Calculated properties

[r2SCAN with spin–orbit coupling + Boltzmann transport with a constant mean free path] La3Ta2N6 (I4/mmm), r2SCAN structure (remark: the same calculation in r2SCAN missed its lab check; so anisotropic that a polycrystal's value can lie far from the mean; numerically unsure, as it hardly conducts in one direction): ordinary R_H (B ∥ a, B → 0, 295 K) = -27.7 ×10⁻¹⁰ m³/C, 295 K low-field ordinary Hall coefficient (B along c, electrons negative, holes positive) = -12.0 ×10⁻¹⁰ m³/C, ordinary R_H at 295 K (low-field limit, directional average, negative if electron-like) = -22.5 ×10⁻¹⁰ m³/C
[r2SCAN + Boltzmann transport with electron-phonon scattering] Ta2N (P-3m1, No. 164) (remark: this method missed its lab check on Hall coefficients for a constant mean free path): ordinary R_H (B ∥ a, B → 0, 295 K) = -1.30 ×10⁻¹⁰ m³/C, 295 K low-field ordinary Hall coefficient (B along c, electrons negative, holes positive) = -1.27 ×10⁻¹⁰ m³/C, ordinary R_H at 295 K (low-field limit, directional average, negative if electron-like) = -1.29 ×10⁻¹⁰ m³/C, phonon-limited Hall mobility at 295 K from direction-averaged transport coefficients = 7.2 cm²/(V s)
[HSE06 + Boltzmann transport with a constant relaxation time] Pd3Te2 (Cmcm), r2SCAN structure, axes a < c < b (remark: the same calculation in r2SCAN missed its lab check on Hall coefficients for a constant mean free path; a component's sign depends on the scattering that is assumed; so anisotropic that a polycrystal's value can lie far from the mean): ordinary R_H (B ∥ a, B → 0, 295 K) = 1.34 ×10⁻¹⁰ m³/C, ordinary low-field Hall coefficient R_H for B ∥ b at 295 K (negative for electrons) = -0.402 ×10⁻¹⁰ m³/C, 295 K low-field ordinary Hall coefficient (B along c, electrons negative, holes positive) = 1.11 ×10⁻¹⁰ m³/C, ordinary R_H at 295 K (low-field limit, directional average, negative if electron-like) = 0.684 ×10⁻¹⁰ m³/C
[PBEsol + Boltzmann transport with a constant relaxation time] NbNiSi (Pnma, No. 62), relaxed using the r2SCAN functional, b the shortest axis and c the longest (remark: the same calculation in r2SCAN missed its lab check on Hall coefficients for a constant mean free path; a component's sign depends on the scattering that is assumed): ordinary R_H (B ∥ a, B → 0, 295 K) = -3.56 ×10⁻¹⁰ m³/C, ordinary low-field Hall coefficient R_H for B ∥ b at 295 K (negative for electrons) = -2.11 ×10⁻¹⁰ m³/C, 295 K low-field ordinary Hall coefficient (B along c, electrons negative, holes positive) = -5.81 ×10⁻¹⁰ m³/C, ordinary R_H at 295 K (low-field limit, directional average, negative if electron-like) = -3.83 ×10⁻¹⁰ m³/C
[HSE06 + Boltzmann transport with a constant mean free path] CaPdIn4 (Cmcm), r2SCAN structure, axes a < c < b (remark: the same calculation in r2SCAN missed its lab check): ordinary R_H (B ∥ a, B → 0, 295 K) = 2.19 ×10⁻¹⁰ m³/C, ordinary low-field Hall coefficient R_H for B ∥ b at 295 K (negative for electrons) = 0.182 ×10⁻¹⁰ m³/C, 295 K low-field ordinary Hall coefficient (B along c, electrons negative, holes positive) = 3.34 ×10⁻¹⁰ m³/C, ordinary R_H at 295 K (low-field limit, directional average, negative if electron-like) = 1.90 ×10⁻¹⁰ m³/C
[HSE06 + Boltzmann transport with a constant relaxation time] beta-MgAgSb (P4/nmm), r2SCAN structure (remark: the same calculation in r2SCAN missed its lab check on Hall coefficients for a constant mean free path): ordinary R_H (B ∥ a, B → 0, 295 K) = 11.7 ×10⁻¹⁰ m³/C, 295 K low-field ordinary Hall coefficient (B along c, electrons negative, holes positive) = 5.10 ×10⁻¹⁰ m³/C, ordinary R_H at 295 K (low-field limit, directional average, negative if electron-like) = 9.50 ×10⁻¹⁰ m³/C
[LAK + Boltzmann transport with a constant mean free path] ReCoB (Pnma, No. 62), relaxed using the r2SCAN functional, b the shortest axis and c the longest (remark: the same calculation in r2SCAN missed its lab check; a component's sign depends on the scattering that is assumed; so anisotropic that a polycrystal's value can lie far from the mean): ordinary R_H (B ∥ a, B → 0, 295 K) = -1.40 ×10⁻¹⁰ m³/C, ordinary low-field Hall coefficient R_H for B ∥ b at 295 K (negative for electrons) = -4.99 ×10⁻¹⁰ m³/C, 295 K low-field ordinary Hall coefficient (B along c, electrons negative, holes positive) = 1.26 ×10⁻¹⁰ m³/C, ordinary R_H at 295 K (low-field limit, directional average, negative if electron-like) = -1.71 ×10⁻¹⁰ m³/C
[HSE06 + Boltzmann transport with a constant relaxation time] YIr2Si2 (P4/nmm), r2SCAN structure (remark: the same calculation in r2SCAN missed its lab check on Hall coefficients for a constant mean free path; so anisotropic that a polycrystal's value can lie far from the mean): ordinary R_H (B ∥ a, B → 0, 295 K) = 4.92 ×10⁻¹⁰ m³/C, 295 K low-field ordinary Hall coefficient (B along c, electrons negative, holes positive) = -1.41 ×10⁻¹⁰ m³/C, ordinary R_H at 295 K (low-field limit, directional average, negative if electron-like) = 2.81 ×10⁻¹⁰ m³/C
[r2SCAN + Boltzmann transport with a constant relaxation time] LaPdCd (P-62m), r2SCAN structure (remark: this method missed its lab check on Hall coefficients for a constant mean free path): ordinary R_H (B ∥ a, B → 0, 295 K) = -3.83 ×10⁻¹⁰ m³/C, 295 K low-field ordinary Hall coefficient (B along c, electrons negative, holes positive) = -1.68 ×10⁻¹⁰ m³/C, ordinary R_H at 295 K (low-field limit, directional average, negative if electron-like) = -3.11 ×10⁻¹⁰ m³/C
[HSE06 + Boltzmann transport with a constant mean free path] face-centered cubic K, r2SCAN lattice parameters and atomic positions (remark: the same calculation in r2SCAN missed its lab check): ordinary low-field Hall coefficient R_H at 295 K (negative for electrons) = -4.80 ×10⁻¹⁰ m³/C
[HSE06 + Boltzmann transport with a constant relaxation time] YB2C2 (P4/mbm, No. 127), r2SCAN lattice parameters and atomic positions (remark: the same calculation in r2SCAN missed its lab check on Hall coefficients for a constant mean free path): ordinary R_H (B ∥ a, B → 0, 295 K) = -2.52 ×10⁻¹⁰ m³/C, 295 K low-field ordinary Hall coefficient (B along c, electrons negative, holes positive) = -2.92 ×10⁻¹⁰ m³/C, ordinary R_H at 295 K (low-field limit, directional average, negative if electron-like) = -2.65 ×10⁻¹⁰ m³/C
[r2SCAN + Boltzmann transport with a constant mean free path] LaOsSi3 (I4mm, No. 107), r2SCAN lattice parameters and atomic positions (remark: this method missed its lab check): ordinary R_H (B ∥ a, B → 0, 295 K) = 1.30 ×10⁻¹⁰ m³/C, 295 K low-field ordinary Hall coefficient (B along c, electrons negative, holes positive) = 1.50 ×10⁻¹⁰ m³/C, ordinary R_H at 295 K (low-field limit, directional average, negative if electron-like) = 1.37 ×10⁻¹⁰ m³/C